First-principles data

When the aqueous oxidation of the Si-P bond of Si(OH)3-PH2 (a cluster model of phosphorus-doped silicon) by HO2⁻ (multistep oxidation in 1 M etchant with 3 extra explicit solvent waters) is calculated with ωB97M-V/SMD//B3LYP-D4 (remark: this method missed its lab check), the ΔG‡(25 °C, largest rise from reactants or any earlier minimum) is 50.8 kJ/mol, the log10 k (Eyring, per bond, k in s⁻¹, 25 °C, 1 M etchant) is 3.9 and the log10 of the dilute-limit bimolecular TST rate constant per bond in M⁻¹ s⁻¹ at 25 °C is 7.3.
We ran r2SCAN-D4/SMD//B3LYP-D4 on H3PO4 attack on a Ga(OH)2(H2O)-PH2 cluster representing GaP with Ga–P bond rupture in aqueous medium (1 further explicit water, [etchant] = 1 M, path with the metal binding the incoming group first) (remark: this method missed its lab check; the metal has fewer neighbors than in many solids, so may react far more easily than its film; the metal may hold too few waters; ωB97M-V's barriers on metals are below measured ones) and found that its ΔG‡(25 °C, largest rise from reactants or any earlier minimum) is 45.5 kJ/mol and its log10 k (Eyring, per bond, k in s⁻¹, 25 °C, 1 M etchant) is 4.8.
We ran r2SCAN-D4/SMD//B3LYP-D4 on the aqueous cleavage of the Si-C bond of SiF3-CH2NH2 (a cluster model of a low-k film, as made or after a plasma) by acid hydrolysis with H3O⁺ (3 further explicit waters, etchant at 1 mol/L, an alternative to the lowest path found, associative path) (remark: this method missed its lab check) and found that its ΔG‡(25 °C, largest rise from reactants or any earlier minimum) is 122.5 kJ/mol.
We ran ωB97M-V/SMD//B3LYP-D4 on the aqueous cleavage of the Si-O bond of Si(OH)3-OSi(OH)2F (a cluster model of SiO2) by HF2⁻ (3 further explicit waters, etchant at 1 mol/L, associative path) (remark: this method missed its lab check) and found that its ΔG‡(25 °C, largest rise from reactants or any earlier minimum) is 45.6 kJ/mol, its log10 k (Eyring, per bond, k in s⁻¹, 25 °C, 1 M etchant) is 4.8 and its log10 of the dilute-limit bimolecular TST rate constant per bond in M⁻¹ s⁻¹ at 25 °C is 5.1.
When Si-Ge bond oxidation in an aqueous medium with HO2⁻ as the oxidant (SiGe represented by a SiH2(GeH3)-GeH3 cluster) (multistep oxidation in 1 M etchant with 4 extra explicit solvent waters) is calculated with PBE0-D3(BJ)/SMD//B3LYP-D4 (remark: this method missed its lab check; ωB97M-V's barriers for Ge and SiGe are far above those from measured etch rates), the ΔG‡(25 °C, largest rise from reactants or any earlier minimum) is 43.6 kJ/mol and the log10 k (Eyring, per bond, k in s⁻¹, 25 °C, 1 M etchant) is 5.2.
When the aqueous cleavage of the Si-H bond of SiH2(CH3)-H (a cluster model of hydrogen-rich SiC or SiCO) by HF (3 further explicit waters, etchant at 1 mol/L, direct path with no adduct) is calculated with PBE0-D3(BJ)/SMD//B3LYP-D4 (remark: this method missed its lab check), the ΔG‡(25 °C, largest rise from reactants or any earlier minimum) is 93.6 kJ/mol and the log10 k (Eyring, per bond, k in s⁻¹, 25 °C, 1 M etchant) is -3.6.
We ran r2SCAN-D4/SMD//B3LYP-D4 on the cleavage of the Zr–O bond of the zirconium silicate cluster model ZrF3-OSi(OH)3 by HF2⁻ in water (extra explicit waters: 3, etchant: 1 M, path: new group binds to the metal first) (remark: this method missed its lab check; the metal has fewer neighbors than in many solids, so may react far more easily than its film; the metal may hold too few waters; ωB97M-V's barriers on metals are below measured ones; forms with a further bridge, which can be much lower, were left out) and found that its ΔG‡(25 °C, largest rise from reactants or any earlier minimum) is 37.8 kJ/mol and its log10 k (Eyring, per bond, k in s⁻¹, 25 °C, 1 M etchant) is 6.2.
When the aqueous cleavage of the Si-C bond of Si(OH)3-CF3 (a cluster model of a low-k film, as made or after a plasma) by HF2⁻ (3 further explicit waters, etchant at 1 mol/L, associative path) is calculated with LC-ωPBE-D3(BJ)/SMD//B3LYP-D4 (remark: this method missed its lab check), the ΔG‡(25 °C, largest rise from reactants or any earlier minimum) is 75.5 kJ/mol and the log10 k (Eyring, per bond, k in s⁻¹, 25 °C, 1 M etchant) is -0.4.